1. OH-covered a-SiO2 with 4.1 OH nm⁻², reaction O-H* + O-Cu(dmap)* → (O)2Cu* + Hdmap (later ligand exchange; following O-H* + Cu(dmap)2 → O-Cu(dmap)* + Hdmap; the grafted Cu is bonded to one O of the surface; dmap = 1-dimethylamino-2-propoxo), 1.45 nm² cell: HSE06-D3(BJ)//r2SCAN+rVV10 with a ωB97M-V cluster correction (remark: r2SCAN+rVV10 missed its lab check on barriers; may be largely strain; one patch of a glass that a learned potential made) activation barrier (from the start of the path) 0.28 eV, reverse barrier (from the adsorbed products) 0.50 eV, overall barrier (largest rise from any state to a later one, desorption included) 3.01 eV